{"formula": "α-quartz GeO2", "sg": "P3121", "case": "B on Ge's site, charge +1, spin 1, about C1 symmetry, nucleus: Ge with 4 O at 1.73 to 1.81 Å, 3.35 Å from the atom with the most spin", "xc": "DD-PBE0 on HSE06 geometries", "remark": "a lower, rearranged state exists; the isotropic part lacks core polarization", "⁷³Ge Fermi contact hyperfine interaction [MHz]": 4.99, "⁷³Ge dipolar hyperfine constant T (A∥ = a_iso + 2T) [MHz]": -0.06}
{"formula": "low quartz (SiO2)", "case": "complex formed by a Ge dopant on a Si site and an O vacancy, charge +1, spin 1/2, about C1 symmetry, nucleus: Ge with 3 O at 1.75 Å, part of the defect and with the most spin", "xc": "PBEsol on HSE06 geometries", "remark": "this charge is never the stable one; the isotropic part lacks core polarization", "⁷³Ge Fermi contact hyperfine interaction [MHz]": -622, "⁷³Ge dipolar hyperfine constant T (A∥ = a_iso + 2T) [MHz]": -20.5}
{"formula": "zinc-blende Si0.5Ge0.5", "sg": "F-43m, no. 216", "case": "complex formed by a Si vacancy and interstitial H, an ordered alloy, charge -1, spin 1, about C3v symmetry, nucleus: Ge with 3 Si at 2.40 to 2.43 Å and 1 H at 2.74 Å, with the most spin, mean of 3 alike", "xc": "HSE06 hybrid DFT", "remark": "the isotropic part lacks core polarization", "⁷³Ge Fermi contact hyperfine interaction [MHz]": -104, "⁷³Ge dipolar hyperfine constant T (A∥ = a_iso + 2T) [MHz]": -7.05}
{"formula": "diamond-cubic Ge", "sg": "Fd-3m", "case": "vacancy of Ge next to a vacancy of Ge, at the measured lattice, charge -3, spin 1/2, about C1 symmetry, nucleus: Ge with 3 Ge at 2.49 to 2.52 Å, with the most spin", "xc": "PBEsol on HSE06 geometries", "remark": "probably depends on the cell's size; sensitive to the k-mesh; rough, as it's sensitive to the k-mesh; the isotropic part lacks core polarization", "⁷³Ge Fermi contact hyperfine interaction [MHz]": -96.2, "⁷³Ge dipolar hyperfine constant T (A∥ = a_iso + 2T) [MHz]": -2.63}